{"compound": "palladous nitrate (Pd(NO₃)₂)", "space_group": "P2₁/c, #14", "system": "(100) surface, a half-occupied layer of O termination above O, from the bulk band edges", "method": "r²SCAN+rVV10", "ionization energy [eV]": 7.3}
{"compound": "silver fluorosulfonate (AgSO₃F)", "space_group": "P2₁, #4", "system": "V_F, 2a site (0.24, 0.76, 0.62), most favorable growth conditions for the defect", "method": "r²SCAN with HSE06 band edges", "formation energy with Fermi level in mid gap [eV]": 0.72}